Computed values

Formula  Symmetry  Case  Functional  Remark  Formation energy [eV]
yttrium scandium indium nitride Y4Sc3InN8  R3m  neutral N-site vacancy (V_N) (site 1 of 8), 48-atom cell, from the pure elements  r²SCAN+SOC  doubtful: it includes the strain energy of another functional's geometry  2.46
intermetallic La2YPt2  P4/mbm  neutral Pt-site vacancy (V_Pt), 30-atom cell, from the pure elements  vdW-DF-cx  doubtful: it includes the strain energy of another functional's geometry  2.87